DFT results

formula  space group  theory  heat of formation [eV per atom]
BiLu2CsO6  C2/m  r²SCAN  -2.5
LiNa5O2S  P4/mmm  r2SCANh  -1.4